Calculated properties

## Mo(110) with half a monolayer of O adsorbed at three-fold hollows in a (2×1) pattern, C atom (bonded to O and Ru, and to 3 Mo of the surface) of intact adsorbed RuCpEt(CO)2, coverage 0.89 per nm²
PBEsol ΔSCF on r2SCAN+rVV10 geometries results
remark: not checked against measurements
core-level C 1s binding-energy shift (relative to C bonded to O and Ru in gaseous RuCpEt(CO)2, after adding the adsorbate-free surface's work function): -2.14 eV

## clean Si(100)-p(2×2) with buckled dimers, C atom (bonded to 2 O and C, and to Si of the surface) of intact adsorbed EtCOOH, coverage 0.85 per nm²
PBEsol ΔSCF on r2SCAN+rVV10 geometries results
remark: not checked against measurements
core-level C 1s binding-energy shift (relative to C bonded to 2 O and C in gaseous EtCOOH): -3.22 eV

## O-precovered Ru(0001) (0.25 ML, hcp sites, 2×2), C atom (bonded to H and 2 N) of intact adsorbed imidazole, coverage 0.99 per nm²
r2SCAN ΔSCF on r2SCAN+rVV10 geometries results
remark: not checked against measurements
core-level C 1s binding-energy shift (relative to C bonded to H and 2 N in gaseous imidazole, after adding the adsorbate-free surface's work function): -0.71 eV
initial-state part of the C 1s shift (relative to C bonded to H and 2 N in gaseous imidazole, after adding the adsorbate-free surface's work function): 2.04 eV
final-state (screening) part of the C 1s shift (relative to C bonded to H and 2 N in gaseous imidazole, after adding the adsorbate-free surface's work function): -2.75 eV

## CH3-functionalized a-SiO2 with 4.1 Si-CH3 sites per nm², C atom (in C2H5; bonded to 2 H and C, and to Si of the surface) of reacted AlEt3 (split into C4H10Al (on O) and C2H5 (on Si)), coverage 0.69 per nm²
r2SCAN ΔSCF on r2SCAN+rVV10 geometries results
remark: not checked against measurements; one small patch, and a learned potential made the glass; other products may be lower
C 1s core-level shift vs. C bonded to 2 H, C and Al in gas-phase Al(C2H5)3: 0.05 eV
initial-state part of the C 1s shift (relative to C bonded to 2 H, C and Al in gaseous AlEt3): 0.77 eV
final-state (screening) part of the C 1s shift (relative to C bonded to 2 H, C and Al in gaseous AlEt3): -0.72 eV

## bare Al(111), C atom (bonded to O, and to Al of the surface) of intact adsorbed CO, coverage 0.91 per nm²
r2SCAN ΔSCF on r2SCAN+rVV10 geometries results
remark: not checked against measurements
C 1s core-level shift (CLS) from C bound to O in gas-phase CO after conversion to the vacuum scale by adding the adsorbate-free surface's work function: -6.44 eV
ΔBE_initial(C 1s) vs. C bonded to O in CO(g), with Φ of the adsorbate-free surface added: 0.38 eV
final-state term of ΔBE(C 1s) vs. C bonded to O in gas-phase CO, after adding the work function Φ of the adsorbate-free surface: -6.82 eV

## pristine RuAl (110) facet, C atom (in C4H4S; bonded to H and 2 C, and to Ru of the surface) of reacted thiophene (rearranged), coverage 1.00 per nm²
r2SCAN ΔSCF on r2SCAN+rVV10 geometries results
remark: not checked against measurements; other products may be lower
core-level C 1s binding-energy shift (relative to C bonded to H and 2 C in gaseous thiophene, after adding the adsorbate-free surface's work function): -1.34 eV
initial-state part of the C 1s shift (relative to C bonded to H and 2 C in gaseous thiophene, after adding the adsorbate-free surface's work function): 1.65 eV
final-state (screening) part of the C 1s shift (relative to C bonded to H and 2 C in gaseous thiophene, after adding the adsorbate-free surface's work function): -2.99 eV

## beta-Si3N4, B_Si-C_N, charge 0, on the N site with 3 Si at 1.73 Å, atom: C with 1 B at 1.75 Å, 1 N at 1.87 Å and 2 Si at 1.89 Å, part of the defect
HSE06 ΔSCF on r2SCAN geometries results
remark: such values missed their lab check
C 1s core-level binding energy shift relative to substitutional C on the Si site in charge state 0: -5.10 eV

## clean Si-Co-Si trilayer-terminated CoSi2(111), C atom (in C5MoO5; bonded to O and Mo; one of 5 alike) of reacted Mo(CO)6 (split into C5MoO5 (on Co and Si) and CO (on Co)), coverage 0.91 per nm²
r2SCAN ΔSCF on r2SCAN+rVV10 geometries results
remark: not checked against measurements; other products may be lower
C 1s core-level shift (work function of the adsorbate-free surface added) with respect to C bound to O and Mo in gaseous molybdenum hexacarbonyl: -2.08 eV
initial-state part of the C 1s shift (relative to C bonded to O and Mo in gaseous hexacarbonylmolybdenum, after adding the adsorbate-free surface's work function): 0.27 eV
final-state (screening) part of the C 1s shift (relative to C bonded to O and Mo in gaseous hexacarbonylmolybdenum, after adding the adsorbate-free surface's work function): -2.35 eV

## bare amorphous InGaZnO4, C atom (bonded to O and 2 C) of intact adsorbed hexafluoroacetylacetone (enol), coverage 0.86 per nm²
HSE06 ΔSCF on r2SCAN+rVV10 geometries results
remark: not checked against measurements; one small patch, and a learned potential made the glass; at best metastable, as a reacted form is lower; a bond of the surface opens
C 1s binding energy shift relative to C bonded to O and 2 C in gas-phase Hhfac (heavy-atom neighbors at 1.23, 1.43 and 1.54 Å): -1.74 eV

## bare TiN(100), C atom (bonded to 3 H and C; one of 4 alike) of intact adsorbed SiH3(NiPr2), coverage 0.86 per nm²
r2SCAN ΔSCF on r2SCAN+rVV10 geometries results
remark: not checked against measurements; the hole is probably overscreened in this small cell; a charge-transfer final state, so the main line may lie higher
E_B(C 1s) + Φ(adsorbate-free surface) − E_B(C 1s, C bonded to 3 H and C in SiH3(NiPr2) gas): -1.35 eV
C 1s final-state shift vs. C bonded to 3 H and one C in gas-phase SiH3(NiPr2) after addition of the adsorbate-free substrate's work function: -1.33 eV

## ZrO2(-111) (monoclinic, clean surface), C atom (bonded to O and Mo, and to O of the surface) of intact adsorbed Mo(CO)6, coverage 0.75 per nm²
r2SCAN ΔSCF on r2SCAN+rVV10 geometries results
remark: not checked against measurements
core-level C 1s binding-energy shift (relative to C bonded to O and Mo in gaseous hexacarbonylmolybdenum): -1.42 eV
initial-state part of the C 1s shift (relative to C bonded to O and Mo in gaseous hexacarbonylmolybdenum): -0.10 eV
final-state (screening) part of the C 1s shift (relative to C bonded to O and Mo in gaseous hexacarbonylmolybdenum): -1.32 eV

## a-Al2O3 (7.2 OH/nm²), C atom (in C6H19AlN3; bonded to 3 H and N; C-N 1.45 Å; one of 4 alike) of reacted Al(NMe2)3 (turned into C6H19AlN3 (with H from the slab, on Al and O)), coverage 0.90 per nm²
PBEsol ΔSCF on r2SCAN+rVV10 geometries results
remark: not checked against measurements; one small patch, and a learned potential made the glass; the surface is metastable, as it has a lower form; other products may be lower
C 1s core-level shift vs. C bonded to 3 H and N in gaseous tris(dimethylamido)aluminum: 0.08 eV

## bare W(110), C atom (in C5H5; bonded to H and 2 C, and to W of the surface; C-C 1.47 to 1.49 Å, C-surface W 2.14 Å; one of 2 alike) of the adsorbed product of the step RuCp2 → Ru(C5H5)* + C5H5*, coverage 0.88 per nm²
RPBE ΔSCF on r2SCAN+rVV10 geometries results
remark: not checked against measurements; the product may have lower forms
C 1s CLS (reference: C bonded to H, 2 C and Ru in RuCp2 gas, adsorbate-free surface WF added): -1.65 eV

## Ir(111), with a quarter layer of O in fcc hollows (2×2), C atom (bonded to H, 2 C and Mg; one of 5 alike) of intact adsorbed MgCp2, coverage 0.98 per nm²
RPBE ΔSCF on r2SCAN+rVV10 geometries results
remark: not checked against measurements; partly dissociated, with a bond stretched by over 18%
core-level C 1s binding-energy shift (relative to C bonded to H, 2 C and Mg in gaseous MgCp2, after adding the adsorbate-free surface's work function): -0.57 eV

## diamond (C), Li_C, charge -3, atom: C with 3 C at 1.48 Å and 1 Li at 1.73 Å, 1.7 Å from the defect
PBEsol ΔSCF on r2SCAN geometries results
remark: such values missed their lab check
ΔE_B(C 1s) relative to the perfect crystal: -5.71 eV

## HfO2(-111) (monoclinic, clean surface), C atom (in C9H24HfN3; bonded to 3 H and C; C-C 1.52 Å) of the adsorbed product of the step Hf(NEtMe)4 → Hf(NEtMe)3* + NEtMe*, coverage 0.76 per nm²
PBEsol ΔSCF on r2SCAN+rVV10 geometries results
remark: not checked against measurements; the product may have lower forms
BE(C 1s) − BE(C 1s of C bonded to 3 H and one C in Hf(NEtMe)4 gas): 0.01 eV

## Si0.5Ge0.5(100)-(2×1), with one H on each dimer atom, C atom (in C6H18N3Sn; bonded to 3 H and N; one of 6 alike) of reacted Sn(NMe2)4 (split into C6H18N3Sn (on Ge) and C2H6N (on Si)), coverage 0.82 per nm²
r2SCAN ΔSCF on r2SCAN+rVV10 geometries results
remark: not checked against measurements; one random arrangement of the alloy; other products may be lower
C 1s CLS w.r.t. C coordinated to 3 H and 1 N in a free Sn(NMe2)4 molecule: -1.12 eV
initial-state term of the carbon 1s core-level shift (CLS), taking carbon bonded to 3 H and N in an isolated Sn[N(CH₃)₂]₄ molecule as zero: 0.29 eV
final-state (screening) part of the C 1s shift (relative to C bonded to 3 H and N in gaseous Sn(NMe2)4): -1.41 eV

## hydroxylated (0001) slab of wurtzite ZnO (bridging OH: 5.6 nm⁻²), C atom (in CH4InO; bonded to 3 H and In) of the adsorbed product of the step O-InMe2* + H2O → O-InMe(OH)* + CH4 (earlier: InMe3 binds at O-H and loses Me as CH4), coverage 0.92 per nm²
HSE06 ΔSCF on r2SCAN+rVV10 geometries results
remark: not checked against measurements; the slab has an unscreened polarization field; the product may have lower forms
C 1s core-electron binding energy shift (ΔCEBE) from C attached to 3 H and one In in gaseous Me3In: -1.61 eV

## bare, unpassivated NiSi(010) (space group No. 62, Pnma setting, b shortest), C atom (bonded to 2 O and C, and to Si of the surface) of intact adsorbed CF3COOH, coverage 0.89 per nm²
PBEsol ΔSCF on r2SCAN+rVV10 geometries results
remark: not checked against measurements; the thin slab distorts; the surface is metastable, as it has a lower form; at best metastable, as a reacted form is lower
E_B(C 1s) + Φ(adsorbate-free surface) − E_B(C 1s, C bonded to 2 O and C in CF3COOH gas): -4.19 eV

## clean Ge(100)-p(2×2) with buckled dimers, C atom (in C9H24HfN3; bonded to 3 H and C; C-C 1.51 Å; one of 2 alike) of the adsorbed product of the step Hf(NEtMe)4 → Hf(NEtMe)3* + NEtMe*, coverage 0.78 per nm²
PBEsol ΔSCF on r2SCAN+rVV10 geometries results
remark: not checked against measurements; the product may have lower forms
BE(C 1s) − BE(C 1s of C bonded to 3 H and one C in Hf(NEtMe)4 gas): -0.64 eV

## atomistic model 2 of SiO2 on the basal planes of 4H-SiC, C atom (bonded to 3 Si at 1.99 to 2.00 Å; 0.0 Å from the defect's centre; 0.4 Å into the amorphous SiO2 from the interface at the Si face (0001) of 4H-SiC) at a C dangling bond (backed by three Si, a C adatom over a second-layer C) (charge 0; spin moment 1 μB; 0.4 Å into the amorphous SiO2 from the interface at the Si face (0001) of 4H-SiC) in a stack
HSE06 ΔSCF results
remark: atoms' shifts narrowly missed their lab check; one small model of the interface; the mean of any spin-split line
C 1s core-level shift relative to the same atom in the defect-free structure: 0.14 eV

## 4H-SiC, S_Si, 4H polytype, charge 0, on the Si site with 4 C at 1.88 to 1.89 Å, atom: C with 1 S at 1.80 Å and 3 Si at 1.87 to 1.95 Å, 1.8 Å from the defect
HSE06 ΔSCF on r2SCAN geometries results
remark: such values missed their lab check
C 1s XPS chemical shift vs. the equivalent site in the defect-free crystal: 1.31 eV
ΔE_B(C 1s) relative to the perfect-crystal C site average: 1.28 eV

## bare cubic TaN(100), distorted, C atom (in CH3In; bonded to 3 H and In) of reacted InMe3 (split into CH3In (on Ta) and 2 × CH3 (on Ta)), coverage 0.65 per nm²
r2SCAN ΔSCF on r2SCAN+rVV10 geometries results
remark: not checked against measurements; the thin slab distorts; the surface is metastable, as it has a lower form; the slab is probably too thin, so it may be 0.4 eV off; other products may be lower; the hole is probably overscreened in this small cell; a charge-transfer final state, so the main line may lie higher
C 1s binding energy shift with respect to C bound to 3 H and one In in gaseous trimethylindium after addition of the adsorbate-free substrate's work function: -1.55 eV
final-state (screening) part of the C 1s shift (relative to C bonded to 3 H and In in gaseous InMe3, after adding the adsorbate-free surface's work function): -1.83 eV